- the reaction Ir(Me-amd)* → Ir(CH3NC(CH2)NCH3)* + H* on Si-terminated IrSi(011) (axes b < a < c), Me-amd: N,N'-dimethylacetamidinate: rev-vdW-DF2 (remark: this method puts whole depositions too far uphill) ΔE of reaction with adsorbates at infinite separation 0.25 eV
- Al(N(CH3)2)3(ad) + TiI4(ad) → Al(N(CH3)2)3I(ad) + TiI3(ad) on γ-TiAl(110) (Al-terminated): RPBE//rev-vdW-DF2 (remark: this method puts whole depositions too far uphill; may include the slab's own magnetism; an adsorbed state has a lower form, perhaps behind a barrier) ΔE of reaction with adsorbates at infinite separation -0.75 eV